* triclinic C$_8$H$_7$CoN$_3$O$_2$S$_2$ (P-1, No. 2), (010) slab, terminated by H (out of HN), with H, S, a half layer of C, H (out of CH$_2$), CHO (out of C$_3$HO), 2 C (out of C$_3$HO), N, CH (out of CH$_2$), a half layer of C, H, N (out of HN) and CS beneath: r²SCAN+rVV10 mean of the two principal surface stresses (tension positive) 0.1 N/m
* orthorhombic Mg$_4$Al (Immm, No. 71), (001) slab, Mg-terminated, with Mg and Al beneath: DFT (r2SCAN) mean of the two principal surface stresses (tension positive) 0.8 N/m
* SmBr3 (Cmcm), (001) surface, ending in Br over SmBr: r²SCAN+rVV10 (remark: 4f levels left out) mean of the two principal surface stresses (tension positive) 0.7 N/m
* tetragonal Th$_2$Tl (I4/mcm, No. 140), (101) slab, Th-terminated, with Tl beneath: DFT (r2SCAN) mean of the two principal surface stresses (tension positive) 1.6 N/m
* Sc5SiSe5 (C2/m), (010) surface, ending in Sc5SiSe5 over Sc5SiSe5: DFT (r2SCAN) mean of the two principal surface stresses (tension positive) 1.3 N/m
* orthorhombic Sc$_4$GeS$_2$ (Cmcm, No. 63), (001) slab, terminated by a half layer of ScGe, with Sc beneath: DFT (r2SCAN) mean of the two principal surface stresses (tension positive) 0.6 N/m
* tetragonal NiPt$_5$ (P4/mmm, No. 123), (103) slab, NiPt$_5$-terminated, with NiPt$_5$ beneath: DFT (r2SCAN) mean of the two principal surface stresses (tension positive) 4.2 N/m
* hexagonal cuprous thiocyanate (CuSCN) (P6$_3$mc, No. 186), (10-10) slab, CuSCN-terminated, with CuSCN beneath: DFT (r2SCAN) mean of the two principal surface stresses (tension positive) -0.6 N/m
* V3Zn2 (I4/mmm), (103) surface, ending in V over Zn, V and Zn: DFT (r2SCAN) mean of the two principal surface stresses (tension positive) 1.1 N/m
* hexagonal Dy$_5$Tl$_3$ (P6$_3$/mcm, No. 193), (10-11) slab, Dy-terminated, with DyTl beneath: DFT (r2SCAN) mean of the two principal surface stresses (tension positive) 0.6 N/m
* monoclinic FeV$_3$O$_8$ (Cm, No. 8), (010) slab, FeV$_3$O$_8$-terminated, with FeV$_3$O$_8$ beneath: r²SCAN+U mean of the two principal surface stresses (tension positive) 1.4 N/m
* tetragonal GaCrTaO$_6$ (P4$_2$nm, No. 102), (100) slab, terminated by 3 O, with GaCrTa beneath: DFT (r2SCAN) mean of the two principal surface stresses (tension positive) -1.0 N/m
* La3SnN2 (Pmmn), (001) surface, ending in Sn over 2 La: r²SCAN+rVV10 mean of the two principal surface stresses (tension positive) 0.1 N/m
* W3P (I-42m), (110) surface, ending in W over 2 W: DFT (r2SCAN) mean of the two principal surface stresses (tension positive) 0.9 N/m
* monoclinic sodium tetraiodoindate (NaInI$_4$) (P2$_1$/c, No. 14), (001) slab, I-terminated, with I and Na beneath: r²SCAN+rVV10 mean of the two principal surface stresses (tension positive) 0.0 N/m
* triclinic CoPO$_3$F·3H$_2$O (P-1, No. 2), (101) slab, O-terminated, with FH beneath: r²SCAN+U+rVV10 mean of the two principal surface stresses (tension positive) 0.4 N/m